{"compound": "FeRh4SnGe2", "space_group": "Pbam", "method": "PBE", "cell parameter a [angstrom]": 5.704, "b-axis length [angstrom]": 10.73, "lattice parameter c [angstrom]": 3.963}
{"compound": "Ga3AlN4", "space_group": "P3m1, trigonal", "system": "+3% biaxial strain in the (0001) plane, other dimensions held", "method": "PBEsol", "lowest Γ-point phonon frequency excluding acoustic modes (imaginary reported as negative) [cm^-1]": 108.4}
{"compound": "HfZrGe2O8", "space_group": "I-4m2, tetragonal", "method": "r2SCAN+rVV10", "electron effective mass m* [mₑ]": 0.52}
{"compound": "Ba2CaTi3O9", "space_group": "Amm2", "system": "+1.5% biaxial strain in the (001) plane", "method": "MACE-MPA-0+D3(BJ) (machine-learned potential)", "energy relative to the unstrained structure [meV/atom]": 5.831, "average in-plane normal stress (+ tensile, − compressive) [GPa]": 4.807}
{"compound": "MgZn3Te4", "space_group": "I-42m, tetragonal", "system": "+1.6% uniaxial strain along [110], other dimensions held", "method": "PBEsol", "nearest-neighbor distance averaged over all atoms [angstrom]": 2.660, "min. Te–1NN distance [angstrom]": 2.638, "maximum distance from Te to its first-shell neighbors [angstrom]": 2.788}
{"compound": "α-quartz SiO2", "space_group": "P3221", "system": "+2.4% uniaxial strain along [0001]", "method": "PBEsol", "static dielectric constant κ": 4.6, "measured": "unstrained SiO2 (quartz, P3121): static permittivity 4.3 (static)"}
{"compound": "NbMoRu3Co3", "space_group": "Pm, monoclinic", "method": "PBE", "volume [Å3/atom]": 13.2}
{"compound": "GeSb2Se4", "system": "2D sheet", "method": "LDA", "remark": "doubtful: the gap is so narrow that the bands may be crossed or inverted", "computed direct band gap [eV]": 0.396}
{"compound": "SnSi7C8", "space_group": "P3m1", "system": "-2.4% biaxial strain in the (0001) plane", "method": "r2SCAN", "volume [Å3/atom]": 10.5}
{"compound": "SnSiO4", "space_group": "P-42_1m, tetragonal", "method": "PBEsol", "electron effective mass m* [mₑ]": 0.28}
{"compound": "Dy4VGe3", "space_group": "I4/mcm, tetragonal", "method": "PBE", "cell parameter a [angstrom]": 11.18, "lattice parameter c [angstrom]": 5.568}
{"compound": "W2O3Se3", "space_group": "Cmm2, orthorhombic", "system": "at 1 GPa", "method": "rev-vdW-DF2", "computed bandgap [eV]": 0.00}
{"compound": "Li2Zn2PAs", "space_group": "R3m, rhombohedral", "system": "+1.2% biaxial strain in the (0001) plane", "method": "CHGNet 0.3.0 (machine-learned potential)", "volume [Å3/atom]": 17.0}
{"compound": "Nb2InC MAX phase", "space_group": "P6_3/mmc, hexagonal", "method": "PBE", "average DOS within approximately ±0.2 eV of the Fermi level [states/eV per atom]": 0.462}
{"compound": "Y3Sc4N7", "space_group": "C2/m, monoclinic", "system": "C2/m order with 48% unlike pairs", "method": "PET-OMAD-S (machine-learned potential)", "heat of formation [eV/atom]": -1.95}
{"compound": "CsNbF6", "space_group": "R-3, rhombohedral", "system": "-1.5% uniaxial strain along [0001], other dimensions held", "method": "PBEsol", "static dielectric constant κ": 6.6}
{"compound": "ZnSiO3", "space_group": "Imm2, orthorhombic", "system": "started as Imm2", "method": "PBEsol", "cell parameter a [angstrom]": 2.759, "b-axis length [angstrom]": 10.86, "lattice parameter c [angstrom]": 5.881, "crystallographic density D_x [g/cc]": 5.335, "nearest-neighbor distance averaged over all atoms [angstrom]": 1.836, "smallest separation between any zinc atom and another atom [angstrom]": 1.982, "measured": "ZnSiO3 (ilmenite, R-3): density 5.253 g/cm³ (X-ray density, powder X-ray diffraction)"}
{"compound": "Cd5S2Se2Te", "space_group": "I-4m2, tetragonal", "method": "PET-OMat-S (machine-learned potential)", "G_VRH [GPa]": 15.81, "Hill-averaged Young's modulus [GPa]": 42.47, "c11 [GPa]": 71.92, "c12 [GPa]": 26.07, "c13 [GPa]": 38.79, "c33 [GPa]": 55.91}
{"compound": "KCuTiN2", "space_group": "P-4m2, tetragonal", "system": "+1% biaxial strain in the (001) plane", "method": "PBEsol", "volume [Å3/atom]": 15.8}
{"compound": "MgGeNBi", "space_group": "P3m1", "method": "PBEsol", "crystallographic density D_x [g/cc]": 6.183, "nearest-neighbor distance averaged over all atoms [angstrom]": 2.151, "cell parameter a [angstrom]": 3.810, "lattice parameter c [angstrom]": 6.835, "mean distance between the bismuth site and the 3 closest atoms [angstrom]": 2.687}
{"compound": "cinnabar HgTe", "method": "PBEsol", "computed bandgap [eV]": 0.56, "measured": "HgTe (zincblende, F-43m): band gap 0.0 eV (298 K, zero-gap, direct)"}
{"compound": "GdCu6Al6", "space_group": "Immm, orthorhombic", "method": "PBE+U", "cell parameter a [angstrom]": 5.104, "b-axis length [angstrom]": 8.627, "lattice parameter c [angstrom]": 8.745}
{"compound": "Li2TiMoO6", "space_group": "R-3, rhombohedral", "system": "on the lattice of Li2HfMoO6", "method": "LDA", "remark": "without LO-TO splitting", "highest phonon wavenumber at q = 0 (without LO–TO splitting) [cm^-1]": 832}
{"compound": "Ga5AlN6", "space_group": "R3, rhombohedral", "system": "+1.6% uniaxial strain along [0001]", "method": "GFN1-xTB (tight binding)", "volume [Å3/atom]": 13.0}